ZnTeO<sub>4</sub> (space group No. 15) was studied in r²SCAN, where its electrons per atom (filled shells, Zn 3d) equals 9.9, its band centre from the valence band top (filled shells, Zn 3d) equals -4.02 eV, its electrons per atom (filled shells, Te 5s) equals 0.7, its band centre from the valence band top (filled shells, Te 5s) equals -9.81 eV, its electrons per atom (filled shells, Te 5p) equals 1.3 and its band centre from the valence band top (filled shells, Te 5p) equals -5.52 eV.

Within r2SCAN+rVV10, RbSnClF<sub>2</sub> (space group No. 8) is found to have an electrons per atom (filled shells, Rb 4p) of 6.0, a band centre from the valence band top (filled shells, Rb 4p) of -9.36 eV, an electrons per atom (filled shells, Sn 5s) of 1.7, a band centre from the valence band top (filled shells, Sn 5s) of -3.56 eV, an electrons per atom (filled shells, Sn 5p) of 1.0 and a band centre from the valence band top (filled shells, Sn 5p) of -2.93 eV.

Within r²SCAN, CsRbNaF3 (space group P21/m) is found to have an electrons per atom (filled shells, Cs 5p) of 5.9, a band centre from the valence band top (filled shells, Cs 5p) of -5.23 eV, an electrons per atom (filled shells, Rb 4p) of 6.0, a band centre from the valence band top (filled shells, Rb 4p) of -7.49 eV, an electrons per atom (filled shells, F 2p) of 5.8 and a band centre from the valence band top (filled shells, F 2p) of -0.50 eV.

C<sub>6</sub>H<sub>7</sub>BrO<sub>4</sub> (space group No. 4) was studied in r2SCAN+rVV10, where its electrons per atom (filled shells, Br 4p) equals 5.1 and its band centre from the valence band top (filled shells, Br 4p) equals -1.03 eV.

Cu<sub>2</sub>Zn(SO<sub>3</sub>)<sub>2</sub>·2H<sub>2</sub>O (space group No. 14) was studied in r²SCAN, where its electrons per atom (filled shells, S 3p) equals 2.0, its band centre from the valence band top (filled shells, S 3p) equals -7.34 eV, its electrons per atom (filled shells, O 2p) equals 4.9 and its band centre from the valence band top (filled shells, O 2p) equals -5.08 eV.

Cr2VO6 (space group Pbcn) was studied in r2SCAN+U, where its electrons per atom (filled shells, Cr 3d) equals 4.0, its band centre from the Fermi level (filled shells, Cr 3d) equals -3.11 eV, its electrons per atom (filled shells, V 3d) equals 2.8, its band centre from the Fermi level (filled shells, V 3d) equals -4.61 eV, its electrons per atom (filled shells, O 2p) equals 4.8 and its band centre from the Fermi level (filled shells, O 2p) equals -3.94 eV.

Within r²SCAN, BaMgAl (space group No. 12) is found to have an electrons per atom (filled shells, Ba 5p) of 6.0, a band centre from the Fermi level (filled shells, Ba 5p) of -14.05 eV, an electrons per atom (filled shells, Al 3p) of 3.1 and a band centre from the Fermi level (filled shells, Al 3p) of -1.77 eV.

Within r²SCAN, TiIrAuZn (space group P4mm) is found to have an electrons per atom (filled shells, Zn 3d) of 10 and a band centre from the Fermi level (filled shells, Zn 3d) of -7.58 eV.

Within r2SCAN+rVV10, C10H18N2O7Zn (space group P-1) is found to have an electrons per atom (filled shells, N 2p) of 4.1, a band centre from the valence band top (filled shells, N 2p) of -4.76 eV, an electrons per atom (filled shells, H 1s) of 0.5, a band centre from the valence band top (filled shells, H 1s) of -5.54 eV, an electrons per atom (filled shells, Zn 3d) of 9.9 and a band centre from the valence band top (filled shells, Zn 3d) of -4.03 eV.

Within r²SCAN, La<sub>2</sub>YInC (space group No. 123) is found to have an electrons per atom (filled shells, La 5d) of 2.0, an electrons per atom (filled shells, La 4f) of 0.2, a band centre from the Fermi level (filled shells, La 4f) of -1.19 eV, an electrons per atom (filled shells, Y 4d) of 1.7, an electrons per atom (filled shells, In 5s) of 1.2 and a band centre from the Fermi level (filled shells, In 5s) of -4.95 eV.

Within r2SCAN+rVV10, AlSi<sub>2</sub>Te<sub>6</sub> (space group No. 15) is found to have an electrons per atom (filled shells, Al 3p) of 1.9, an electrons per atom (filled shells, Si 3p) of 2.5, an electrons per atom (filled shells, Te 5s) of 1.8, a band centre from the Fermi level (filled shells, Te 5s) of -10.76 eV, an electrons per atom (filled shells, Te 5p) of 4.2 and a band centre from the Fermi level (filled shells, Te 5p) of -2.39 eV.

La3Ni2As2N3 (space group I4/mmm) was studied in r²SCAN, where its electrons per atom (filled shells, As 4s) equals 1.4, its band centre from the Fermi level (filled shells, As 4s) equals -11.90 eV, its electrons per atom (filled shells, As 4p) equals 3.2, its band centre from the Fermi level (filled shells, As 4p) equals -4.90 eV, its electrons per atom (filled shells, N 2p) equals 3.9 and its band centre from the Fermi level (filled shells, N 2p) equals -3.16 eV.

Within r2SCAN+rVV10, C<sub>5</sub>H<sub>4</sub>MgN<sub>2</sub>O<sub>5</sub> (space group No. 4) is found to have an electrons per atom (filled shells, H 1s) of 0.5 and a band centre from the valence band top (filled shells, H 1s) of -7.24 eV.

Within r²SCAN, ordered Sr<sub>0.25</sub>Ca<sub>0.75</sub>Ag (space group No. 25) is found to have an electrons per atom (filled shells, Ag 4d) of 9.9 and a band centre from the Fermi level (filled shells, Ag 4d) of -5.11 eV.

Within r²SCAN, RbPbO<sub>2</sub> (space group No. 2) is found to have an electrons per atom (filled shells, O 2p) of 5.0 and a band centre from the valence band top (filled shells, O 2p) of -1.53 eV.

Within r2SCAN+U, KPu<sub>2</sub>F<sub>6</sub> (space group No. 139) is found to have an electrons per atom (filled shells, K 3p) of 6.0, a band centre from the Fermi level (filled shells, K 3p) of -15.22 eV, an electrons per atom (filled shells, Pu 6d) of 0.8, a band centre from the Fermi level (filled shells, Pu 6d) of -8.21 eV, an electrons per atom (filled shells, Pu 5f) of 5.6 and a band centre from the Fermi level (filled shells, Pu 5f) of -1.43 eV.